Simulation summary

[r²SCAN] hexagonal Re3Ru5 (P-6m2, No. 187): intrinsic resistivity at 300 K = 11.2 μΩ cm
[r²SCAN] monoclinic Mg2RhAlIn2 (C2/m, No. 12): average volume per atom = 19.5 Å^3/atom
[LDA] hexagonal BaCuP (P6_3/mmc, No. 194): average volume per atom = 21.8 Å^3/atom
[GGA-PBEsol] cubic ZnZrRuRh (F-43m, No. 216): bulk modulus = 196 GPa
[rVV10] monoclinic Pb2TeBrCl (C2/m, No. 12): me* = 0.23 m_0
[PET-MAD-S 1.6 (machine-learned potential)] rhombohedral ordered K0.2Na0.8Br (R-3m, No. 166): second-order elastic constant C44 = 15.31 GPa, ν_VRH = 0.254, aggregate compressional wave velocity VP = 3.458 km s⁻¹, polycrystalline transverse sound velocity = 1.986 km s⁻¹, Debye temperature from elastic constants = 216.1 K
[GGA-PBEsol] Ti2NbCu (Fm-3m): Debye temperature from elastic constants = 399.1 K
[r²SCAN] orthorhombic Sn2Si2CGe3 (Amm2, No. 38), -4.5% uniaxial strain along [001], other dimensions held: E_strained − E_unstrained = 17.43 meV atom⁻¹, applied uniaxial stress (σ > 0 for tension) = -5.803 GPa
[r²SCAN-L] tetragonal CaGa3Al (I4mm, No. 107), at 2 GPa: electronic DOS in a window of about ±0.2 eV centered on the Fermi energy = 0.179 states/eV per atom
[rVV10] Hf2ZrTe4SSe (Cm): average volume per atom = 29.3 Å^3/atom
[HSE06+D3] rhombohedral palladium(IV) oxide (R-3m, No. 166), on the lattice of NiO2: frequency of the lowest Γ-point optical mode (negative values denote imaginary frequencies) = 589.4 1/cm
[HSE06] monoclinic CdZn3W4O16 (P2, No. 3): theoretical minimum direct energy gap = 4.472 eV